Simulation summary

RPBE//r2SCAN+rVV10 run on clean Si(001)-(2×1) apart from the reaction site, reaction SiHCl* → SiCl* + H* (decomposition of an adsorbed fragment; the group's H moves to a surface Si atom that is bonded to its site) bridging neighbouring atoms of two dimers in one row (Si and Si), 2.36 nm² cell (remark: r2SCAN+rVV10 missed its lab check on barriers; a spin crossing wasn't calculated; a state with two lone dangling bonds may have a lower, spin-polarized form) finished: activation barrier = 0.52 eV
r2SCAN on r2SCAN+rVV10 geometries run on clean NiAl(110) surface, surface Ni atom (bonded to 6 Al and 4 Ni, and to C of the adsorbate; level with the adsorbate-free surface's top heavy atom; one of 2 alike) beside intact adsorbed Mo(CO)6, coverage 1.08 per nm² (remark: at best metastable, as a reacted form is lower) finished: Bader charge of Ni (ground state) = -1.22 e, Bader charge of Ni (with the core hole, counting its charge) = -0.58 e
r2SCAN+rVV10 run on Ru(EtCp)2 adsorbed on bare θ-TaN(0001), ending in Ta, coverage 1.12 per nm², intact (remark: the program warned about an electronic state; partly dissociated, with a bond stretched by over 18%; the surface is metastable, as it has a lower form; at best metastable, as a reacted form is lower in r2SCAN+rVV10) finished: shortest bond from adsorbate Ru to surface Ta = 2.66 Å, shortest bond from adsorbate C to surface Ta = 2.17 Å, shortest bond from adsorbate H to surface Ta = 2.01 Å, largest change in Ru-C bond length on adsorption = 1.021 Å, largest change in C-C bond length on adsorption = 0.159 Å, largest change in C-H bond length on adsorption = 0.106 Å
r2SCAN+rVV10//PBE0-D3(BJ) run on gas-phase reaction SiCl3OC(CH3)(CHC(CH3)(O)) → SiCl3OC(CH3)(CHCO) + CH3 (remark: not checked against measurements) finished: reaction enthalpy at 298 K = 351.5 kJ/mol
DFT-HSE06 run on low quartz (silicon(IV) oxide), C replacing O adjacent to a Cu interstitial, charge +1, spin 1, about C1 symmetry, nucleus: O with 2 Si at 1.60 to 1.62 Å, 2.84 Å from the atom with the most spin (remark: the ground state is unsure) finished: isotropic ¹⁷O hyperfine coupling a = -3.21 MHz, axial ¹⁷O hyperfine coupling b (A∥ = a + 2b) = -2.22 MHz, quadrupole coupling eQVzz/h of ¹⁷O = -5.25 MHz, field-gradient asymmetry η = 0.21, net spin on the atom (in its Voronoi cell) = 0.028 electrons, net s spin on the atom (in its PAW sphere) = 0.001 electrons
DFT-r2SCAN run on melt-quenched amorphous InGaZnO4 (quench rate 270 K/ps), Zn atom (bonded to 5 O; 2.72 Å from the defect) at interstitial H (charge -1; as a hydroxyl; nearest metals Zn at 2.5 Å, In at 2.5 Å, In at 2.7 Å, Zn at 2.7 Å and Zn at 2.8 Å) (remark: not checked against measurements; a learned potential made the glass; the structure isn't a minimum in HSE06; it may ionize in a larger cell; metals trap two of the electrons, and in HSE06 such forms are almost never as stable as charge +1; includes a lasting rearrangement of the glass; without the cell's charged background, about 0.2 eV higher per unit of positive charge; with the core hole its sign may differ) finished: initial-state Zn 1s binding-energy shift (relative to its element's mean in the defect-free film) = -0.09 eV, initial-state Zn 1s binding-energy shift (relative to the same atom without the defect) = 0.28 eV
LAK on r2SCAN geometries run on a-In–Ga–Zn–O with cation ratio In:Ga:Zn = 4:2:3, O atom (bonded to 1 Ga and 2 Zn at 1.83 to 1.96 Å), defect-free, quenched sample 5 (remark: such values missed their lab check; a learned potential made the glass) finished: quadrupole coupling C_Q of ¹⁷O = 4.80 MHz
PBEsol on HSE06 geometries run on wurtzite gallium mononitride, F replacing N adjacent to a Ga vacancy, charge +1, spin 1, about Cs symmetry, nucleus: Ga with 4 N at 1.92 to 1.95 Å, 1.92 Å from the atom with the most spin, mean of 2 alike (remark: the ground state is unsure; the isotropic part lacks core polarization) finished: isotropic ⁶⁹Ga hyperfine coupling a = -42.1 MHz, axial ⁶⁹Ga hyperfine coupling b (A∥ = a + 2b) = -0.94 MHz
LAK on r2SCAN geometries run on amorphous In-Ga oxide (In:Ga = 2:1), O atom (bonded to 2 In and 1 Ga; 3.19 Å from the defect) at an O vacancy (charge +2; the missing O was bonded to 2 In and 2 Ga; nearest metals Ga at 2.2 Å, In at 2.6 Å, In at 2.7 Å, Ga at 2.7 Å and Ga at 3.4 Å) (remark: such values missed their lab check; a learned potential made the glass) finished: quadrupole coupling C_Q of ¹⁷O = 3.65 MHz
DFT-HSE06 run on V_O near the a-Al2O3/a-InGaZnO4 interface, 4.2 Å into the amorphous Al2O3 from interface 2, at a site bonded to 3 Al (remark: one site in one model; one charge is only metastable; not converged with the cell's size; this method missed its lab check; includes rebonding) finished: vertical level above valence band of amorphous InGaZnO4 (charge 0 to +1) = 1.05 eV, relaxation energy after the vertical transition (charge 0 to +1) = 2.87 eV, mass-weighted displacement ΔQ between the charge states (+1/0) = 12.1 amu^½ Å
binary-encounter-Bethe (BEB) theory on Hartree-Fock orbitals with an ωB97M-V threshold run on gaseous GeClBr2, name: dibromochlorogermyl radical (remark: not checked against measurements) finished: total electron-impact ionization cross section at 70 eV = 13.6 Å², total electron-impact ionization cross section at 100 eV = 12.8 Å², total electron-impact ionization cross section at 200 eV = 9.61 Å², total electron-impact ionization cross section at 500 eV = 5.38 Å², total electron-impact ionization cross section at 1000 eV = 3.20 Å²
r2SCAN+rVV10 run on m-ZrO2(-111) hydroxylated with 4.5 bridging OH nm⁻², reaction C4H9O2* + H2O → C4H10O2 + OH* at a full inhibitor layer of butanal (bound by butanal + H* → C4H9O*; 3.0 per nm²), 1.33 nm² cell (remark: this method missed its lab check on layers' densities and losses; a higher saddle may lie on the way) finished: activation barrier (from the adsorbed state) = 1.29 eV, transition-state energy (relative to the separated reactants) = -0.03 eV